Calculated properties

cubic CuI (100) with an α-W (110) overlayer by r2SCAN+rVV10 (remark: this method failed a lab check: work of separation) => interface separation energy 1.84 J/m^2
Ta (110) with a Sb (0001) overlayer, fit 2 by r2SCAN+rVV10 => interface separation energy 2.45 J/m^2, shortest interfacial contact distance 2.73 Å, interfacial contact potential -0.482 eV
Fm-3m Au(100) on P42/mnm FeGa3(001), fit 2 by r2SCAN+rVV10 (remark: this method failed a lab check: work of separation) => interface separation energy 2.58 J/m^2
trigonal Si<sub>3</sub>N<sub>4</sub> (10-10) deposited on Ba<sub>3</sub>P<sub>14</sub> (010), fit 3 by r2SCAN+rVV10 with HSE06 band edges => valence-band edge of the film above that of the substrate -1.99 eV, conduction-band edge of the film above that of the substrate 1.72 eV
C2/m Al2O3(100) on Pm-3m UO3(100) by r2SCAN+rVV10 with HSE06 band edges => valence-band edge of the film above that of the substrate 0.593 eV, conduction-band edge of the film above that of the substrate 4.89 eV
BaTiF<sub>6</sub> (01-12) with a ZrB<sub>2</sub> (10-11) overlayer by r2SCAN+rVV10 (remark: this method failed a lab check: work of separation) => interface separation energy 0.714 J/m^2
ML ZrS<sub>2</sub>/Al (100) interface by r2SCAN+rVV10 => work of separation without relaxation 0.534 J/m^2, interfacial separation d<sub>int</sub> 2.62 Å, WF of the contact 4.45 eV, change in E<sub>vac</sub> after adding the 2D layer 0.862 eV
HfSiO<sub>4</sub> (100) with a BaZnF<sub>4</sub> (010) overlayer by r2SCAN+rVV10 => interface separation energy 0.925 J/m^2, shortest interfacial contact distance 2.16 Å, interfacial dipole shift -1.44 eV
BaSnO<sub>3</sub> (110) with a SrBi<sub>2</sub>O<sub>4</sub> (100) overlayer, fit 3 by r2SCAN+rVV10 => interface separation energy 0.545 J/m^2, shortest interfacial contact distance 2.61 Å, interfacial dipole shift -0.563 eV
SnO/WSe<sub>2</sub> bilayer by r2SCAN+rVV10 with HSE06 band edges (remark: this method failed a lab check: barrier for holes) => valence-band edge of the bottom layer above that of the top layer 0.913 eV
TiN (100) with a ZrSiSe (001) overlayer by r2SCAN+rVV10 => interface separation energy 0.857 J/m^2, shortest interfacial contact distance 2.90 Å, interfacial contact potential 2.22 eV
Pm-3m KTaO3(110) on F-43m ZnSe(110) by r2SCAN+rVV10 => interface separation energy 0.869 J/m^2, shortest interfacial contact distance 2.05 Å, interfacial dipole shift -1.93 eV
P3121 Se(10-10) on Pca21 HfO2(110) by r2SCAN+rVV10 => interface separation energy 0.535 J/m^2, shortest interfacial contact distance 2.34 Å, interfacial dipole shift 0.377 eV
Hf<sub>3</sub>Si<sub>2</sub> (110)/BaZnF<sub>4</sub> (010) stack by r2SCAN+rVV10 with HSE06 band edges (remark: this method failed a lab check: a barrier's change between two metals on one substrate) => E<sub>c</sub> − E<sub>F</sub> at the interface 0.882 eV, E<sub>F</sub> − E<sub>v</sub> at the interface 6.28 eV
PbS (100) with a Pt (100) overlayer, fit 3 by r2SCAN+rVV10 (remark: this method failed a lab check: work of separation) => interface separation energy 1.98 J/m^2
Ni<sub>3</sub>Sn<sub>4</sub> (001) with a VRh<sub>3</sub> (100) overlayer by r2SCAN+rVV10 => interface separation energy 3.70 J/m^2, shortest interfacial contact distance 2.30 Å, interfacial contact potential 0.544 eV